[PBEsol] orthorhombic ordered Ge0.875Si0.125 [Amm2], neutral Ge(Si) defect, 32 atoms per supercell: mean outward shift of the defect site's first shell of neighbours = 0.039 Å, largest shift of a host atom = 0.042 Å
[PBE] orthorhombic WRuO4 (tungsten ruthenium oxide) [Cmmm], (100) slab, 10.1 Å thick film: work function = 5.49 eV
[PBE] Al2SbP [R3m], (11-20) surface, 6.2 Å film: calculated band gap = 0.00 eV
[PBEsol] Ni2B [I4/mcm], (100) surface, 4.9 Å film: density of states within about 0.2 eV of the Fermi level = 0.609 states/eV per atom
[PBE] PdTa2Te3Se3, sheet: calculated band gap = 0.00 eV
[LAK] In4Te2SeS, sheet (remark: doubtful: it includes the strain energy of another functional's geometry): energy of mixing from In4Se3S and In4Te3S as such sheets = 0.013 meV/atom
[rev-vdW-DF2] monoclinic VSnSe4 (vanadium tin selenide) [P2/m]: density of states within about 0.2 eV of the Fermi level = 0.588 states/eV per atom, spin polarisation near the Fermi level = 28.26 %, largest spin moment on one atom = 0.701 μB
[LDA] rhombohedral zinc silicon nitride (ZnSiN2) [R3m], (11-20) slab, 7.7 Å thick film (remark: doubtful: it includes the strain energy of another functional's geometry): surface energy = 1.67 J/m2
[SevenNet-l3i5 (machine-learned potential)] trigonal ordered Ga0.5Al0.5Sb [P3m1], (11-20) slab, 4.4 Å thick film: surface energy = 0.39 J/m2
[PBEsol] tetragonal Mg2SiGeP4 [I-4]: mean electron effective mass = 0.39 m_e
[vdW-DF-C09] monoclinic AlB3N3P [Cm], (010) slab, 7.0 Å thick film: ionization energy = 5.10 eV
[MS2] monoclinic MgGeO2 [Pm] (remark: doubtful: it includes the strain energy of another functional's geometry): formation energy = -1.74 eV/atom